Calculated properties

[PBEsol] Mo3Zn (space group Pm-3n): formation enthalpy = 0.02 eV/atom
[rVV10] C₆H₆S₆ (space group P2₁/c): formation enthalpy = 0.02 eV/atom